crystal, symmetry, system, method, remark, surface energy [J/m2]
(11-20)-oriented B2 Ga2 In1 P5 surface, "R3m, no. 160", thickness t = 7.3 Å, mBEEF, doubtful: it includes the strain energy of another functional's geometry, 0.4